Calculated properties

NiCu5 in P4/mmm was studied in EAM (force field), where its average volume per atom equals 11.7 Å³/atom. Pb2SnCd2S5 in R3m was studied in TPSS, where its average volume per atom equals 23.7 Å³/atom.